First-principles data

formula & case & method & remark & electronic energy of the triplet relative to the singlet [eV] \\
\hline
gaseous NbOF2⁻ & singlet, anion of: difluorooxoniobium & B2GP-PLYP-D3(BJ)//ωB97X-D3(BJ) & - & 0.29 \\
gaseous Ir(C2H4)(CO)⁺ & singlet, cation of: carbonyl(ethylene)iridium & r2SCAN-D4//ωB97X-D3(BJ) & - & 0.60 \\
gaseous MoCp(CO)3⁺ & singlet, cation of: tricarbonyl(cyclopentadienyl)molybdenum & B2GP-PLYP-D3(BJ)//ωB97X-D3(BJ) & - & 0.30 \\
gaseous ZrCl2(NEt2)⁻ & singlet, anion of: dichloro(diethylamido)zirconium & ωB97M-V//ωB97X-D3(BJ) & - & 0.23 \\
gaseous RhCp(C2H4) & name: (cyclopentadienyl)(ethylene)rhodium & r2SCAN-D4//ωB97X-D3(BJ) & - & 0.30 \\
gaseous IrMeF3⁺ & singlet, cation of: trifluoro(methyl)iridium & ωB97M-V//ωB97X-D3(BJ) & - & 0.19 \\
gaseous Y(MeCp)2⁻ & singlet, anion of: bis(methylcyclopentadienyl)yttrium & B2GP-PLYP-D3(BJ)//ωB97X-D3(BJ) & - & 0.11 \\
gaseous TaFCl2 & name: dichlorofluorotantalum & PBE0-D3(BJ)//ωB97X-D3(BJ) & a ground state's spin is unsure & -0.01 \\
gaseous TaCl3(OEt)⁻ & singlet, anion of: trichloro(ethoxo)tantalum & B2GP-PLYP-D3(BJ)//ωB97X-D3(BJ) & - & 0.22 \\
gaseous ZrCl(NMe2)2⁻ & singlet, anion of: chlorobis(dimethylamido)zirconium & PBE0-D3(BJ)//ωB97X-D3(BJ) & - & 0.17 \\
gaseous Rh(OAc)2⁺ & singlet, cation of: bis(acetato)rhodium & r2SCAN-D4//ωB97X-D3(BJ) & a ground state's spin is unsure & -0.13 \\
gaseous Nb(OMe)3 & name: trimethoxoniobium & B2GP-PLYP-D3(BJ)//ωB97X-D3(BJ) & - & 0.34 \\